We ran PET-MAD-S 1.6 (machine-learned potential) on Al6PtSr [P4/mmm] and found that its volume is 20.0 Å³/atom.

When Cd2Ag3CuSi2Te8 [C2] is calculated with r²SCAN, the volume is 30.6 Å³/atom.

We ran r²SCAN on CaBa5 [Amm2] and found that its volume is 61.4 Å³/atom.

We ran r²SCAN on Hf5Te4 [I4/m] and found that its volume is 24.2 Å³/atom.

When Li2NaSb [Fm-3m] is calculated with PET-MAD-S 1.6 (machine-learned potential), the volume is 19.5 Å³/atom.

We ran r²SCAN on Al9Ni2TiPt3 [R3] and found that its volume is 15.7 Å³/atom.

When Co3Al [I4/mmm] is calculated with PET-OMat-S (machine-learned potential), the volume is 11.4 Å³/atom.

We ran WC on AgPdSr [Imma] and found that its volume is 21.0 Å³/atom.

We ran HSE06 on Sr3AsSb [Pmmn] and found that its volume is 35.7 Å³/atom.

We ran HSE06 on Al3Rb2 [I4/mmm] and found that its volume is 32.5 Å³/atom.

When SbAgSe2 [R-3m] is calculated with r²SCAN, the volume is 23.9 Å³/atom.

When Bi4Pb8IBr3 [R-3m] is calculated with PET-MAD-S 1.6 (machine-learned potential), the volume is 36.4 Å³/atom.

When ordered BaSb0.75As0.25 [P1] is calculated with GGA-PBEsol, the volume is 36.7 Å³/atom.

When AgAuPt2Sc4 [R-3m] is calculated with GGA-PBEsol, the volume is 18.1 Å³/atom.

When ZrV2Mn [Immm] is calculated with GGA-PBEsol, the volume is 14.3 Å³/atom.

We ran HSE06 on TlAsP2Se6 [P2_1] and found that its volume is 29.3 Å³/atom.